{"formula": "B2AsN", "sg": "Cm", "xc": "GFN1-xTB (tight binding)", "energy of mixing from BAs and BN in the P63mc structure [meV/atom]": 426.9}
{"formula": "B6AsN5", "sg": "P31m", "xc": "WC", "remark": "doubtful: it includes the strain energy of another functional's geometry", "energy of mixing from BAs and BN in the P63mc structure [meV/atom]": 422.2}
{"formula": "B3As2N", "sg": "Cmc21", "xc": "WC", "remark": "doubtful: it includes the strain energy of another functional's geometry", "energy of mixing from BAs and BN in the P63mc structure [meV/atom]": 325.5}